Computed values

| Crystal | Case | Functional | Remark | Reaction threshold energy from thermochemistry at 0 K [eV] |
|---|---|---|---|---|
| gas-phase ion-pair formation e⁻ + CF3OCF=CF2 → CF3O⁻ + C2F3⁺ + e⁻ | parent molecule: perfluoro(methyl vinyl ether) | B2GP-PLYP-D3(BJ)//ωB97X-D3(BJ) | not checked against measurements; a ground state's spin is unsure | 10.18 |